Within HSE06, cubic ScRuNiSn [F4̄3m, cubic] is found to have a volume of 16 Å³/atom. Within HSE12, tetragonal LiCuSc₂S₄ [I4̄2m, tetragonal] (on the lattice of LiCuSc2Se4) is found to have a lowest optical phonon at the zone centre (negative if imaginary) of 59.03 cm⁻¹. Within MS0, rhombohedral In₃Al₂P₃As₂ [R3m, rhombohedral] is found to have a calculated smallest direct gap of 1.105 eV. NaAlS2 [C2/c] was studied in r²SCAN (remark: doubtful), where its hole mass (harmonic mean over directions) equals 1.718 m_e. rhombohedral CaIn₂SnO₆ [R3, rhombohedral] (+1.5% biaxial strain in the (10-10) plane, other dimensions held) was studied in HISS, where its calculated smallest direct gap equals 4.121 eV. Within GGA-PBEsol, Cu2AuSbSe4 [I-42m] is found to have a bulk modulus of 68 GPa. Within HSE06, tetragonal Sr₃CaBr₈ [I4/mmm, tetragonal] (+3% uniaxial strain along [001], other dimensions held) is found to have a mean distance to the nearest neighbour of 3.182 Å, a shortest distance from Br to its first shell of neighbours of 3.165 Å and a longest distance from Br to its first shell of neighbours of 3.845 Å. BaV2As2O11 [R-3m] (on the lattice of BaTa2As2O11) was studied in MACE-MPA-0 (machine-learned potential) (remark: without LO-TO splitting), where its highest zone-center phonon frequency equals 871 cm-1.